Simulation summary

Within HSE06, Ru substituting for W (RuW) in 2H-tungsten(IV) selenide (remark: less sure for a partly filled d or f shell) is found to have a (0/+1) CTL above the VBM of 0.47 eV and a (0/+1) CTL below the CBM of 1.05 eV.

Within HSE06, a F interstitial defect (F_i) in hafnium zirconate (Cmmm) (remark: a lower state may be missing; the guest may have taken a host atom's site; the host's gap may be too narrow; this method missed its lab check) is found to have a (−1/+1) CTL above the VBM of 2.00 eV and a (−1/+1) CTL below the CBM of 3.32 eV.

Within r2SCAN with HSE06 band edges, Gd on C's site in 4H-SiC (P63mc) (on the 2a site with 4 Si neighbours at a mean 1.89 Å) (remark: a charge may not be stable; the host's gap may be too narrow; this method missed its lab check; 4f levels left out) is found to have a (0/+1) CTL above the VBM of 2.59 eV, a (0/+1) CTL below the CBM of 0.55 eV, a (−1/0) CTL above the VBM of 2.61 eV and a (−1/0) CTL below the CBM of 0.52 eV.

Within DD-PBE0 on r2SCAN geometries, an additional copper atom in the amorphous La2O3 matrix (energetically preferred site of each cell, arithmetic mean over cells) (remark: not checked against measurements; a learned potential made the glass) is found to have a (+1/+2) CTL above the VBM of 1.45 eV.

Within r2SCAN+rVV10, C on S's site beside C on S's site in the same plane in free-standing monolayer 2H-MoS2 (remark: such values missed their lab check) is found to have a (0/+1) CTL above the VBM of -0.28 eV, a (0/+1) CTL below the CBM of 2.05 eV, an ε(+1/0) − E_vac of -6.44 eV, a (−1/0) CTL above the VBM of 1.22 eV, a (−1/0) CTL below the CBM of 0.55 eV and an ε(0/-1) − E_vac of -4.94 eV.

Mn substituting for Ga (MnGa) in indium gallium zinc oxide (P2/m) (ordered-cation model, N↑ − N↓ equivalent to 2 μB at q = +2 and 3 μB at q = +1) was studied in HISS (remark: this method missed its lab check), where its (+1/+2) CTL above the VBM equals 0.34 eV and its (+1/+2) CTL below the CBM equals 3.70 eV.

Interstitial H in wurtzite AlN (P63mc) (net spin 0 μB at charge +1 and 1 μB at charge 0, in a metastable form at charge 0) was studied in HSE06 (remark: one charge is never the lowest (negative U)), where its (0/+1) CTL above the VBM equals 5.04 eV and its (0/+1) CTL below the CBM equals 0.55 eV.

An I substitutional (IGe) in alpha-germanium was studied in DD-RSH-CAM (remark: an unsure finite-size correction; a charge may not be stable; spin-orbit coupling matters here, and is left out; this method missed its lab check), where its (+1/+2) CTL above the VBM equals 0.19 eV and its (+1/+2) CTL below the CBM equals 0.53 eV.

Within HSE06 + a hydrogenic model with r2SCAN's band mass, a Si interstitial defect (Si_i) in wurtzite indium mononitride (P6_3mc) (remark: an unsure finite-size correction; a lower state may be missing; this method missed its lab check) is found to have a (+3/+4) CTL above the VBM of 0.59 eV, a (+3/+4) CTL below the CBM of 0.09 eV, a (+2/+3) CTL above the VBM of 0.63 eV, a (+2/+3) CTL below the CBM of 0.05 eV, a (+1/+2) CTL above the VBM of 0.66 eV and a (+1/+2) CTL below the CBM of 0.02 eV.

Re on Hf's site in monoclinic HfO2 (P21/c) (net spin 2 μB at charge +1 and 3 μB at charge 0) was studied in HSE06, where its (0/+1) CTL above the VBM equals 2.98 eV and its (0/+1) CTL below the CBM equals 2.74 eV.

Within HSE06, In substituting for W (InW) in tungstia (P2_1/c) (remark: the host's gap is unsure) is found to have a (0/+1) CTL above the VBM of 1.40 eV and a (0/+1) CTL below the CBM of 1.72 eV.

free-standing 2H-WS2 monolayer with an adsorbed H atom was studied in r2SCAN+rVV10 (remark: the same atoms are lower as another defect; such values missed their lab check), where its (0/+1) CTL above the VBM equals 1.03 eV, its (0/+1) CTL below the CBM equals 0.94 eV and its ε(+1/0) − E_vac equals -4.92 eV.

A complex of a C substitutional and a H interstitial defect (C_Si–H_i) in diamond cubic elemental silicon (net spin moment: 1 μB for charge 0, 0 μB for charge -1) was studied in r²SCAN (remark: one charge would lose its carrier to a band; this method missed its lab check), where its (−1/0) CTL above the VBM equals 0.82 eV and its (−1/0) CTL below the CBM equals -0.05 eV.

Within r2SCAN+rVV10 with HSE06 band edges + a hydrogenic model with r2SCAN's band mass, Sn on In's site in In3AlAs4 (P-43m) (an ordered alloy) (remark: spin-orbit coupling matters here, and is left out; this method missed its lab check) is found to have a (0/+1) CTL above the VBM of 1.03 eV and a (0/+1) CTL below the CBM of 0.00 eV.

La substituting for B (LaB) in h-boron nitride (P6_3/mmc) was studied in r2SCAN+rVV10 with HSE06 band edges (remark: the carriers may be the host's own; less sure for a partly filled d or f shell; the host's gap may be too narrow), where its (0/+1) CTL above the VBM equals 0.99 eV, its (0/+1) CTL below the CBM equals 4.52 eV, its (−1/0) CTL above the VBM equals 4.98 eV and its (−1/0) CTL below the CBM equals 0.54 eV.

Within r2SCAN+rVV10, gallium vacancy in free-standing single-layer GaS (remark: such values missed their lab check) is found to have a (−1/+1) CTL above the VBM of 0.62 eV, a (−1/+1) CTL below the CBM of 2.18 eV and an ε(+1/-1) − E_vac of -5.87 eV.

F substituting for Ge (FGe) in zinc blende GeSi was studied in HSE06, where its (0/+1) CTL above the VBM equals 0.18 eV, its (0/+1) CTL below the CBM equals 0.91 eV, its (−1/0) CTL above the VBM equals 0.54 eV and its (−1/0) CTL below the CBM equals 0.55 eV.

Within HSE06, a complex of F substituting for O and the Mg vacancy (FO–VMg) in magnesium monoxide (Fm-3m) (most stable configuration of each charge state) (remark: not checked against measurements) is found to have a (−1/0) CTL above the VBM of 0.75 eV, a pressure coefficient of ε(0/-1) − EV of 4 meV/GPa and a pressure coefficient of the depth of the (0/-1) charge transition level below the conduction band edge of 60 meV/GPa.

Within r²SCAN, Cd substituting for Si (CdSi) in alpha-quartz silicon(IV) oxide (net spin moment: 0 μB for charge 0, 1 μB for charge -1) (remark: it has rearranged away from the named sites; this method missed its lab check) is found to have a (−1/0) CTL above the VBM of 1.49 eV and a (−1/0) CTL below the CBM of 5.11 eV.

Within r2SCAN+rVV10, Bi on Sn's site in free-standing monolayer 1T-SnS2 (remark: such values missed their lab check) is found to have a (+1/+2) CTL above the VBM of -0.87 eV, a (+1/+2) CTL below the CBM of 2.83 eV, an ε(+2/+1) − E_vac of -7.99 eV, a (0/+1) CTL above the VBM of 0.26 eV, a (0/+1) CTL below the CBM of 1.69 eV and an ε(+1/0) − E_vac of -6.85 eV.

Within DD-RSH-CAM, a La substitutional (LaC) in diamond (carbon) (remark: not converged with the cell's size; less sure for a partly filled d or f shell; a charge may not be stable; this method missed its lab check) is found to have a (+1/+2) CTL above the VBM of 0.26 eV and a (+1/+2) CTL below the CBM of 5.30 eV.

N on O's site in amorphous In-Ga-Zn oxide (In:Ga:Zn = 4:2:3) (at an O site originally bonded to Ga at 1.85 Å, Zn at 1.87 Å, In at 2.14 Å) was studied in HSE06 (remark: a learned potential made the glass; not checked against measurements, and a related check on crystals missed; one site in one model), where its (−1/+1) CTL above the VBM equals 1.40 eV.

Se-site Pt in free-standing 2H-MoSe2 single layer was studied in r2SCAN+rVV10 (remark: such values missed their lab check), where its (−1/0) CTL above the VBM equals 1.63 eV, its (−1/0) CTL below the CBM equals -0.06 eV and its ε(0/-1) − E_vac equals -3.95 eV.

Within r2SCAN+rVV10, nickel adatom on free-standing single-layer 1T-PtS2 (remark: the same atoms are lower as another defect; such values missed their lab check) is found to have a (0/+1) CTL above the VBM of 0.75 eV, a (0/+1) CTL below the CBM of 1.31 eV, an ε(+1/0) − E_vac of -5.93 eV, a (−1/0) CTL above the VBM of 1.88 eV, a (−1/0) CTL below the CBM of 0.18 eV and an ε(0/-1) − E_vac of -4.80 eV.

an extra Ru atom in amorphous sp²-bonded BN (mean over cells' lowest sites) was studied in DD-PBE0 on r2SCAN geometries (remark: not checked against measurements; the glass is a bond-switching model), where its (−1/0) CTL above the VBM equals 2.91 eV.

Within HSE06, Ga substituting for Si (GaSi) in beta-trisilicon tetranitride (net spin moment: 1 μB for charge 0, 0 μB for charge -1) is found to have a (−1/0) CTL above the VBM of 0.64 eV and a (−1/0) CTL below the CBM of 5.13 eV.

Ru on Al's site in alpha-Al2O3 (R-3c) (net spin 2 μB at charge -3 and 1 μB at charge -4, in a metastable form at charge -3) was studied in HISS (remark: one charge is never the lowest (negative U); an unsure charge correction; this method missed its lab check), where its (−4/−3) CTL above the VBM equals 8.85 eV and its (−4/−3) CTL below the CBM equals 0.60 eV.

an extra Cd atom in fluorosilicate glass (SiOF) with 7% F (mean over cells' lowest sites) was studied in r2SCAN+rVV10 on r2SCAN geometries (remark: not checked against measurements; the glass is a bond-switching model), where its (+1/+2) CTL above the VBM equals 1.88 eV and its (0/+1) CTL above the VBM equals 2.62 eV.

Within HISS, Rh substituting for Zn (RhZn) in wurtzite zinc monoxide (net spin moment: 1 μB for charge +2, 2 μB for charge +1) (remark: this method missed its lab check) is found to have a (+1/+2) CTL above the VBM of 0.93 eV and a (+1/+2) CTL below the CBM of 2.53 eV.

CH_S substitutional complex in monolayer 1T-HfS2 without substrate was studied in rev-vdW-DF2 (remark: depends on the cell's size; a carrier spreads over the cell; one charge is never the lowest in HSE06 (negative U); such values missed their lab check), where its (−1/0) CTL above the VBM equals 0.25 eV, its (−1/0) CTL below the CBM equals 0.97 eV and its ε(0/-1) − E_vac equals -6.27 eV.

Mo substituting for La (MoLa) in hexagonal lanthanum sesquioxide (P-3m1) was studied in DD-RSH-CAM (remark: less sure for a partly filled d or f shell; r2SCAN misplaces the host's 4f levels; a charge may not be stable; the host's gap may be too wide), where its (−3/−2) CTL above the VBM equals 6.16 eV and its (−3/−2) CTL below the CBM equals 0.12 eV.

Within r2SCAN with HSE06 band edges, N substituting for O (NO) in zirconium(IV) oxide (Pca2_1) (Wyckoff 4a site, coordinated by 3 Zr and 1 O, mean neighbour distance 2.23 Å) (remark: the host's gap may be too narrow; this method missed its lab check) is found to have a (−1/0) CTL above the VBM of 2.21 eV and a (−1/0) CTL below the CBM of 3.29 eV.